Calculations on the band of the C-H stretch of CH bonded to two C and Hf (5 modes per cell) at the reacting site after the step Si-H* + HfCp(NMe2)3 → Si-Hf(C5H5)(NMe2)2* + HNMe2 on Si(100)-(2×1), with one H on each dimer atom (1.2 nm² cell) with DFT (PBEsol) (remark: the product may have lower forms) yield an intensity-weighted band centre (harmonic) of 3138 1/cm.